Simulation summary

r²SCAN+rVV10 run on orthorhombic Na2BeSe2 (Ibam) finished: total magnetic moment per atom = 0.00 μB/atom